Crystal  Symmetry  Theory  States at the Fermi level [per eV per atom]
MgPdSn2  Cmcm  DFT (r2SCAN)  0.33